{"compound": "K2RuH6", "space_group": "P-3m1, trigonal", "method": "HSE12s", "computed smallest valence-to-conduction band gap at the same k-point [eV]": 1.438, "median of the energy distribution of optical transitions [eV]": 6.489}
{"compound": "NbReSe4", "space_group": "Pm, monoclinic", "method": "vdW-DF", "remark": "doubtful", "electron band mass [mₑ]": 2.29}